DFT results

Formula & Space group & Method & V/N [Å^3/atom] \\
\hline
S3 W1 & Pm$\bar{3}$m, No. 221 & PBEsol & 25 \\
Al4As3P & P-43m & r2SCAN+D3(BJ) & 22 \\